At the DFT-HSE06 level, BaGa2Pt2Sr (11-20) in #164 (slab thickness = 8.7 Å) (remark: doubtful: it includes the strain energy of another functional's geometry) shows a surface energy per unit area of 0.8 J/m^2.